tetragonal Cr<sub>5</sub>B<sub>4</sub> (P4<sub>2</sub>/mmc) by r2SCAN meta-GGA -> maximum zone-center phonon frequency without the nonanalytic correction 855 cm⁻¹